{"compound": "amorphous HfO2 with 6.7 OH per nm²", "system": "reaction O-H* + Hf(NO3)4 → O-Hf(NO3)3* + HNO3 at a full inhibitor layer of aniline (bound by aniline + OH* → C6H6N* + H2O; 4.2 per nm²), less one molecule per cell,, 1.19 nm² cell", "method": "optB88-vdW//r2SCAN+rVV10", "remark": "not checked against measurements; one patch of a glass that a learned potential made", "reaction energy including product desorption, relative to the separated reactants [eV]": -0.98}